formula & case & functional & remark & activation barrier (from the adsorbed state) [eV] & transition-state energy (relative to the separated reactants) [eV] & reverse barrier (from the adsorbed products) [eV] & overall barrier (largest rise from any state to a later one, desorption included) [eV] \\
\hline
clean α-quartz SiO$_2$(0001) with siloxane-bridge termination & etch step (*O)SiF3 + HF(g) → *OH + SiF4(g) (HF breaking the last Si-O back bond; once the site has reacted with 3 HF), 1.44 nm² surface cell & rev-vdW-DF2//r²SCAN+rVV10 & r2SCAN+rVV10 missed its lab check on barriers & 0.88 & 0.66 & 1.14 & 0.88 \\